Calculated properties

Q: What does r²SCAN+rVV10 give for the tetragonal SnO<sub>2</sub>(100)/triclinic Te<sub>3</sub>SeO<sub>8</sub>(001) interface?
A: The interface separation energy is 0.35 J/m^2, the shortest interatomic distance across the interface is 2.16 Å and the interfacial dipole shift is 1.36 eV.

Task: estimate the r²SCAN+rVV10 result for a film of Mg(0001) on Ta-ended Ta<sub>2</sub>N(0001) (ε-Fe2N structure).
Answer: work of interfacial separation per unit area 3.02 J/m^2, work of adhesion (capped at twice the metal surface energy) 1.33 J/m^2, equilibrium wetting angle θ<sub>eq</sub> 0 ° and interfacial spacing d 2.44 Å

Task: estimate the r²SCAN+rVV10 result for P4/nmm HfSiS(001) on R-3m CdCN2(01-12) (remark: this method failed a lab check: work of separation).
Answer: interface separation energy 0.67 J/m^2

Task: estimate the r²SCAN+rVV10 result for Fm-3m AcH2(111) on Cmc21 Si2N2O(110) (remark: this method failed a lab check: work of separation).
Answer: interface separation energy 2.16 J/m^2

Q: What does r²SCAN+rVV10 give for the hexagonal PbI<sub>2</sub>(0001) [4H polytype]/cubic AlAs(110) interface?
A: The interface separation energy is 0.20 J/m^2, the shortest interatomic distance across the interface is 3.77 Å and the interfacial dipole shift is -0.19 eV.

Q: What does r²SCAN+rVV10 give for the rhombohedral Al<sub>4</sub>C<sub>3</sub>(0001)/hexagonal SrAgP(0001) interface?
A: The interface separation energy is 0.54 J/m^2, the shortest interatomic distance across the interface is 2.89 Å and the interfacial dipole shift is 0.70 eV.

Q: What does r²SCAN+rVV10 give for the cubic Ar(100)/tetragonal PbClF(001) interface?
A: The interface separation energy is 0.10 J/m^2, the shortest interatomic distance across the interface is 3.70 Å and the interfacial dipole shift is -0.10 eV.

Q: What does r²SCAN+rVV10 give for the tetragonal AgInS<sub>2</sub>(110)/cubic CuBr(110) interface?
A: The interface separation work (W<sub>sep</sub>) is 0.74 J/m^2, the shortest interatomic distance across the interface is 2.18 Å and the potential step due to the interface dipole is -0.05 eV.